LiYTe2 (R3m); rVV10; lowest optical phonon frequency at Γ (imaginary shown as negative): 23.20 cm⁻¹
CaMg₂Se₃ (Immm); vdW-DF2; heat of formation: -1.64 eV atom⁻¹
titanium orthosilicate (I-4); MACE-MPA-0 (machine-learned potential); atomic volume: 19.3 A^3/atom
Ni2AgZn (P4/mmm), at 6 GPa; HISS; lowest optical phonon frequency at Γ (imaginary shown as negative): 143.6 cm⁻¹